clean TiN(100), surface Ti atom (bonded to 5 N, and to I of the adsorbate; level with the adsorbate-free surface's top heavy atom) beside reacted HI (split into I (on Ti) and H (on Ti)), coverage = 0.86/nm2
functional: RPBE ΔSCF on r²SCAN+rVV10 geometries
remark: its lab check passed, but had no case like this; other products may be lower
XPS chemical shift of Ti 2p3/2 from the substrate component: 0.28 eV